Computed values

r²SCAN-D4//ωB97X-D3(BJ) gives the gas-phase dissociative ionization e⁻ + SbH2Ph → SbHPh + H⁺ + 2 e⁻ (remark: not checked against measurements) a thermochemical onset at 0 K of 16.22 eV.
r²SCAN+rVV10 gives HfO2 + 6.25 at.% Dy (cation basis), orthorhombic Pbca, antipolar, with 1.56% of O sites empty to balance the dopant charge (stress-free, Hf30Dy2O63 SQS supercell, one configuration) (remark: not checked against measurements) a shortest lattice parameter of the pseudocubic cell of 5.024 Å, an intermediate pseudocubic lattice constant of 5.070 Å and a length of the longest pseudocubic cell edge of 5.236 Å.
RPBE//rev-vdW-DF2 predicts that CH4 adsorbed on Rh(111) precovered with 4.0 CH per nm² (1.01 nm² cell) (remark: the same calculation in rev-vdW-DF2 missed its lab check on clean surfaces) has a surface binding energy of the adsorbate, Eb (negative if bound) of 0.09 eV and a shift in adsorption energy vs. the clean surface (positive if weaker) of -0.02 eV.
GGA-PBEsol gives the band of the Ge-H stretch of GeH bonded to three Ge (one mode per cell) at the reacting site before the step GeH4(g) → GeH3* + H* (at two bonded surface atoms (bare Ge and bare Ge)) on otherwise hydrogen-terminated Ge(110) surface (in-plane cell area of 1.4 nm²) (remark: not checked against measurements) a per-cell infrared absorption intensity for light polarized normal to the surface of 15 km/mol.